DFT results

N₂O₆Zn [#205] (uniaxial ε_[110] = -2.4%, ε_⊥ = 0) was studied in GGA-PBEsol (remark: doubtful), where its electron effective mass equals 7.27 m0.
C10H10Cl4N2Pt [C2/m] (at 6 GPa) was studied in r2SCAN+rVV10+SOC, where its electron effective mass equals 1.88 m0.